a-InGaZnO₄ with OH coverage of 6.9 nm⁻², surface In atom (bonded to 4 O, and to 2 F of the adsorbate; 1.3 Å below the adsorbate-free surface's top heavy atom) beside reacted MoF6 (turned into F6MoO (with O from the slab, on In and Zn)), 0.86 nm⁻² coverage | r²SCAN ΔSCF on r²SCAN+rVV10 geometries (remark: its lab check passed, but had no case like this; one small patch, and a learned potential made the glass; the surface is metastable, as it has a lower form; its calibration, in a metal, may not carry over; other products may be lower) | BE(In 3d5/2) relative to E_vac of the surface prior to adsorption (single-line experimental calibration) 449.88 eV